Compound  Space group  Case  Functional  Remark  Result
KLaAs  #44  4 GPa  PET-MAD-S 1.6 (machine-learned potential)  -  volume per atom 28.1 A^3/atom
CoPt6Fe5  #65  10 GPa  PBEsol  -  largest Co–ligand distance in the first coordination shell 2.623 Å; change in cell volume -3.712 %
Fe2Si  P-3m1  -0.5% biaxial strain in the (0001) plane  MACE-MPA-0 (machine-learned potential)  -  strain energy 0.815 meV/atom; mean in-plane stress (negative in compression) -2.410 GPa
Ti6Fe2Co3Ir  #107  -  rev-vdW-DF2  -  total magnetic moment per atom 0.25 μB/atom
epsilon-FeSi  #198  -  PBEsol  -  absorption edge at α = 10 μm⁻¹ 0.224 eV; R(589 nm) 44.13 %; refractive index at a wavelength of 589 nm 3.702; refractive index at a wavelength of 193 nm 2.987; k (193 nm) 2.456
MoTaS4  #59  -  r2SCAN+SOC  doubtful: it includes the strain energy of another functional's geometry  formation enthalpy -1.10 eV per atom
TlPbI2Br  #47  1 GPa  GLLB-SC  -  electron effective mass m* 0.60 m0
CuNCO  #11  under biaxial strain of +1.5% in the (001) plane  G0W0+BSE  -  binding energy of the lowest Q = 0 exciton 1.361 eV; optical gap (lowest bright exciton) 4.407 eV; refractive index n at 589 nm with electron-hole interaction 1.908
RbZn2Cl5  #5  -  r2SCAN  -  electron effective mass m* 0.46 m0
AgAuGa2Se8  #2  -  HSE06  -  theoretical electronic band gap 0.00 eV
MgCoNi3O8  R-3m  -1.5% biaxial strain in the (11-20) plane  HSE06  -  theoretical electronic band gap 0.00 eV
VNi  R-3m  -  HSE06  -  theoretical electronic band gap 0.00 eV
ScCu3P2  P-3m1  -  PBEsol  without LO-TO splitting  highest-frequency Γ mode without LO–TO splitting 330 cm⁻¹
TaMn2Ga  #123  under biaxial strain of +3.6% in the (001) plane  PBEsol+SOC  -  D(E) averaged from about 0.2 eV below to about 0.2 eV above EF 0.713 states/eV per atom; maximum local spin moment 1.174 Bohr magnetons; largest single-atom μ_orb (magnitude) 0.043 Bohr magnetons
WAl8  #139  -  PBEsol  -  volume per atom 15.7 A^3/atom
Mn2PdFe9  #123  -  PBEsol  -  volume per atom 11.2 A^3/atom